Calculated properties

When CF4 adsorbed on Ge(100)-(2×1) with one OH and one H per dimer, all OH on the same side of the row (coverage 0.78 per nm², intact) is calculated with ωB97M-V//r²SCAN+rVV10 (remark: not checked against measurements), the adsorption energy (negative if bound) is -0.25 eV.

We ran r²SCAN+rVV10//rev-vdW-DF2 on Al(CH3)3 adsorbate on Rh(211) predosed with 1.7 hfac per square nanometre (1.78 nm² cell, hfac: hexafluoroacetylacetonate) (remark: the same calculation in rev-vdW-DF2 missed its lab check on clean surfaces; the layer rearranges into a higher form than its reference, and a lower one may exist; an adsorbed state may be short-lived; it may split as it lands; the layer has a lower arrangement that the search missed; the search may have missed a lower arrangement of the layer; the slab's lower magnetic state isn't used) and found that its adsorption energy (negative if bound) is -3.02 eV.

When ZrCp(NMe2)3 adsorbed on a free monolayer of MoS2, with one top S in 16 missing (coverage 0.72 per nm², intact) is calculated with HSE06-D3//r²SCAN+rVV10 (remark: not checked against measurements; the gap nearly closes, so it's sensitive to the cell and method), the adsorption energy (negative if bound) is -1.20 eV.

When MoO2(acac)2 on Mo(110) bearing 9.1 O per square nanometre (1.75 nm² cell, acac: acetylacetonate) is calculated with RPBE//rev-vdW-DF2 (remark: the same calculation in rev-vdW-DF2 missed its lab check on clean surfaces), the adsorption energy (negative if bound) is -1.32 eV.